[HSE06 on r2SCAN geometries] amorphous InGaZnO4 quenched at 3 K/ps, O atom (bonded to 1 In, 1 Ga and 1 Zn at 1.81 to 2.05 Å), quenched, defect-free, sample ID 3 (remark: such values missed their lab check; a learned potential made the glass): quadrupole coupling C_Q of ¹⁷O = 5.82 MHz